crystal, symmetry, theory, V/N [Å³ per atom]
Ge₂InSbTe₅, "Cm, No. 8", DFT (PBE), 32.6